| crystal | space group | method | product of resistivity and electron mean free path along the least favourable axis [×10⁻¹⁶ Ω m²] |
|---|---|---|---|
| ScZr₂In | I4/mmm | DFT (r2SCAN) | 44.9 |
| BaPd2InSb | P4/nmm | r²SCAN+rVV10 | 100 |
| Ca5Sn3 | I4/mcm | DFT (r2SCAN) | 162 |
| Pd₃RhTe₆ | R3 | DFT (r2SCAN) | 20.2 |